DFT results

r²SCAN on r²SCAN+rVV10 geometries predicts that a surface Zr atom (bonded to 6 O, and to O of the adsorbate; 1.5 Å below the adsorbate-free surface's top heavy atom) beside intact adsorbed EtCOOH on monoclinic ZrO₂(1̄11) hydroxylated to 4.5 bridged OH groups/nm² (θ = 0.75 nm⁻²) (remark: at best metastable, as a reacted form is lower; a bond of the surface opens) has a Bader charge on Zr in the ground state of 2.69 e and a QTAIM charge of Zr in the presence of the core hole, including the hole's charge of 2.75 e.